r2SCAN meta-GGA predicts that CoNiCu2 (space group R3m) has a states at the Fermi level of 0.60 per eV per atom.
r2SCAN meta-GGA predicts that Sr4LaIn5 (space group P4/mmm) has a states at the Fermi level of 0.48 per eV per atom.
r2SCAN meta-GGA gives Cu6InO8 (space group Fm-3m) a states at the Fermi level of 0.15 per eV per atom.
r2SCAN meta-GGA gives AsPt5Zr (space group P4/mmm) a states at the Fermi level of 0.36 per eV per atom.
r2SCAN meta-GGA predicts that Ga9La2Ru5 (space group I4/mmm) has a states at the Fermi level of 0.25 per eV per atom.
r2SCAN meta-GGA predicts that MgZr5Al3 (space group P63/mcm) has a states at the Fermi level of 0.76 per eV per atom.
r2SCAN meta-GGA predicts that Ga7Hf (space group Fm-3m) has a states at the Fermi level of 0.38 per eV per atom.
r2SCAN meta-GGA gives Cr2NiRh2 (space group C2/m) a states at the Fermi level of 0.66 per eV per atom.
r2SCAN meta-GGA predicts that BaAgAuZn (space group R3m) has a states at the Fermi level of 0.46 per eV per atom.
r2SCAN meta-GGA gives NPtTiV2 (space group P4/mmm) a states at the Fermi level of 0.37 per eV per atom.
r2SCAN meta-GGA predicts that Ba3OsO6 (space group P-1) has a states at the Fermi level of 0.25 per eV per atom.
r2SCAN meta-GGA gives MoTa3W2 (space group Cmmm) a states at the Fermi level of 0.72 per eV per atom.